Simulation summary

[r2SCAN] missing O atom with H added, near the boundary of amorphous Al2O3 on amorphous InGaZnO4, in the amorphous Al2O3, 1.2 Å away from interface 1 (remark: one site in one model; includes a wider rearrangement of the stack; a lower structure may be missing; the passivant doesn't stay bonded at the defect; not checked against measurements): E_bind (> 0 if bound) relative to interstitial H 5.2 Å into amorphous Al2O3, E_F at VBM (a-InGaZnO4) = 0.33 eV, energy to release H to an interstitial site 5.2 Å into amorphous Al2O3, Fermi level at the CBM of amorphous InGaZnO4 = 0.33 eV